LAK on r²SCAN geometries gives an O atom (of a hydroxyl; neighbours Ga at 1.93 Å (which has 5 O), In at 2.30 Å (6 O); H at 0.967 Å; 0.97 Å from the defect) at interstitial H (charge +1; as a hydroxyl; nearest metals Ga at 2.4 Å, In at 2.8 Å, Ga at 2.8 Å, Ga at 3.0 Å and In at 3.1 Å) in a-In–Ga–Zn–O with cation ratio In:Ga:Zn = 1:4:1 (remark: such values missed their lab check; a learned potential made the glass; the sign means little, as η is near 1) a quadrupole coupling C_Q of ¹⁷O of 7.31 MHz and a field-gradient asymmetry η of 0.90.

r2SCAN meta-GGA gives Ca on Zr's site next to Ta on Zr's site in monoclinic ZrO2 (P21/c) (charge -1) a Bader charge of O (one atom 3.0 Å from the defect's centre, the higher in value of 2 sorts there) of -1.28 e, a Bader charge of O (one atom 3.1 Å from the defect's centre) of -1.29 e, a Bader charge of O (one atom 3.2 Å from the defect's centre) of -1.33 e, a Bader charge of O (one atom 3.6 Å from the defect's centre) of -1.33 e, a Bader charge of O (one atom 3.9 Å from the defect's centre) of -1.35 e and a Bader charge of O (one atom 4.1 Å from the defect's centre) of -1.35 e.

HSE06 hybrid DFT predicts that In_Si + H near the Si$_3$N$_4$/Si(001) interface (depth in Si = 3.9 Å, relative to interface 1) (remark: one site in one model; not checked against measurements) has a binding energy (positive if bound) relative to interstitial H 8.5 Å into the Si (Fermi level at the VBM of Si) of 1.23 eV, a binding energy (positive if bound) relative to interstitial H 8.5 Å into the Si (Fermi level at mid-gap of Si) of 1.82 eV and a binding energy (positive if bound) relative to interstitial H 8.5 Å into the Si (Fermi level at the CBM of Si) of 1.28 eV.

DD-PBE0 on r²SCAN geometries gives an Ca atom dissolved interstitially in amorphous LaAlO$_3$ (in charge state +2, mean value across supercells) (remark: not checked against measurements; a learned potential made the glass) a barrier to migrate 10 Å from its lowest site of 2.99 eV.

r2SCAN meta-GGA predicts that an ordered alloy with N on 1 of 16 Si sites in silicon (Si) (Fd$\bar{3}$m) (neutral Si$_{15}$N supercell, space group R3m, (111)[11$\bar{2}$] shear, all other stress components relaxed) (remark: the structure may change to another form before the highest stress; the cell distorts with no load, and only one orientation of that was followed) has a strain normal to the plane (at 16.6% shear strain) of -1.3 %, a strain normal to the plane (at 20.1% shear strain) of -1.4 %, a strain normal to the plane (at 23.6% shear strain) of -1.5 %, a strain normal to the plane (at 27.1% shear strain) of -1.7 %, a strain normal to the plane (at 30.6% shear strain) of -2.0 % and a strain normal to the plane (at 34.1% shear strain) of -2.3 %.

r2SCAN meta-GGA gives an O atom (bonded to 1 Ga and 2 Zn; 3.21 Å from the defect) at interstitial H (charge -1; as a hydroxyl; nearest metals Zn at 2.6 Å, Ga at 2.6 Å, Zn at 2.7 Å, Zn at 2.8 Å and Ga at 2.9 Å) in non-crystalline Ga-Zn oxide of metal composition Ga:Zn = 1:1 (remark: such values missed their lab check; a learned potential made the glass; metals trap two of the electrons; the sign means little, as η is near 1) a quadrupole coupling C_Q of ¹⁷O of -3.75 MHz and a field-gradient asymmetry η of 0.96.

r²SCAN-D4/SMD//B3LYP-D4 with no outer waters gives the aqueous conversion of [FeCl2(OH)(H2O)2]⁻ (trigonal bipyramidal, quintet) to [FeCl2(OH)(H2O)]⁻ (tetrahedral, quintet) (balanced by liquid water) (remark: not checked against measurements) a standard Gibbs energy change at 25 °C of -2.3 kJ/mol.

HSE06 hybrid DFT gives interstitial W in monoclinic HfO2 (P21/c) (net spin 0 μB at charge +2 and 1 μB at charge +1) a transition level above valence band (+2/+1) of 3.89 eV and a transition level below conduction band (+2/+1) of 1.83 eV.